Simulation summary

Q: What does LDA give for a nanosheet of SnSe (+2% equibiaxial in-plane strain) (remark: doubtful: the k-points may have missed a band edge, or a crossing of bands)?
A: The IP is 4.77 eV.

Task: estimate the PBEsol result for rhombohedral NbLiS3 (R-3) (ε = +1.5% along [1-100], all other strain components zero).
Answer: calculated direct band gap 1.092 eV

Q: What does PBE give for hexagonal BiSe2 (P6_3/mmc)?
A: The calculated band-gap energy is 0.00 eV.

Task: estimate the GFN1-xTB (tight binding) result for 4H-Ge (P63/mmc).
Answer: elastic modulus C44 27.63 GPa, Poisson's ratio (Hill) 0.306, Vickers hardness (empirical model) 4.684 GPa, v_L (polycrystal) 4.739 km/s, shear sound speed (polycrystalline) 2.504 km/s and Debye temperature from elastic constants 287.4 K
Experimentally, Ge (Fd-3m) has a longitudinal speed of sound of 5.18 km/s (293 K) and a transverse speed of sound of 3.26 km/s. Experimentally, Ge (cubic, Fd-3m) has a Poisson's ratio of 0.278. Experimentally, Ge (diamond, Fd-3m) has a Vickers hardness of 7.65 GPa and a Debye temperature of 360 K (mean value).